Simulation summary

* KSnFI₂ (space group P2₁/m, no. 11): HSE06+D3(BJ) incompressibility 18 GPa